First-principles data

crystal; space group; method; r2SCAN-BTE phonon thermal conductivity at 300 K, maximised over all directions [W/(m·K)]; phonon mean-free-path at a normalised accumulated thermal conductivity of 0.5 at 300 K (Peierls–Boltzmann equation, r²SCAN) [nm]; lattice contribution to the thermal conductivity at 300 K (directional average, single isotope per element, r2SCAN + BTE) [W/(m·K)]
ZnNaP; P4/nmm; r2SCAN; 3.60; 18.3; 3.18